With r²SCAN+rVV10, we obtain for In4SnTe5 in I4/mmm an average net Bader charge per In atom of 0.67 e, an average net Bader charge per Sn atom of 0.67 e and an average net Bader charge per Te atom of -0.67 e.

Calculations on C6H10Cl6N4Sn in P2_1/c with r²SCAN+rVV10 yield an average net Bader charge per Sn atom of 2.15 e, an average net Bader charge per C atom of 0.65 e, an average net Bader charge per N atom of -1.34 e, an average net Bader charge per H atom of 0.32 e and an average net Bader charge per Cl atom of -0.64 e.

With r²SCAN+rVV10, we obtain for PbBeF4 in Pnma an average net Bader charge per Pb atom of 1.66 e, an average net Bader charge per Be atom of 1.78 e and an average net Bader charge per F atom of -0.86 e.

With DFT-r2SCAN, we obtain for Nb8Co2RhSb4 in I-42m an average net Bader charge per Nb atom of 0.75 e, an average net Bader charge per Co atom of -1.00 e, an average net Bader charge per Rh atom of -0.66 e and an average net Bader charge per Sb atom of -0.83 e.

With DFT-r2SCAN, we obtain for YBiMoO6 in P-31c an average net Bader charge per Y atom of 2.25 e, an average net Bader charge per Bi atom of 2.08 e, an average net Bader charge per Mo atom of 2.85 e and an average net Bader charge per O atom of -1.20 e.

Calculations on LuIn(BO3)2 in R-3 with DFT-r2SCAN yield an average net Bader charge per Lu atom of 2.30 e, an average net Bader charge per In atom of 2.06 e, an average net Bader charge per B atom of 2.42 e and an average net Bader charge per O atom of -1.53 e.

With r²SCAN+rVV10, we obtain for Rb2CeSnS4 in P2/m an average net Bader charge per Rb atom of 0.80 e, an average net Bader charge per Ce atom of 1.95 e, an average net Bader charge per Sn atom of 1.13 e and an average net Bader charge per S atom of -1.17 e.

With r²SCAN+rVV10, we obtain for chalcopyrite AgInTe2 an average net Bader charge per Ag atom of 0.14 e, an average net Bader charge per In atom of 0.83 e and an average net Bader charge per Te atom of -0.49 e.

With DFT-r2SCAN, we obtain for Mg4Pt3Zn in I4/mmm an average net Bader charge per Mg atom of 1.61 e, an average net Bader charge per Pt atom of -1.97 e and an average net Bader charge per Zn atom of -0.51 e.

Calculations on FeIrCuGa in F-43m with DFT-r2SCAN yield an average net Bader charge per Fe atom of 0.64 e, an average net Bader charge per Ir atom of -1.25 e, an average net Bader charge per Cu atom of 0.07 e and an average net Bader charge per Ga atom of 0.54 e.

Calculations on CsCeFeSe3 in Cmcm with r²SCAN+rVV10 yield an average net Bader charge per Cs atom of 0.81 e, an average net Bader charge per Ce atom of 1.78 e, an average net Bader charge per Fe atom of 0.84 e and an average net Bader charge per Se atom of -1.14 e.

With DFT-r2SCAN, we obtain for Y3Mg2 in R-3c an average net Bader charge per Y atom of 0.79 e and an average net Bader charge per Mg atom of -1.18 e.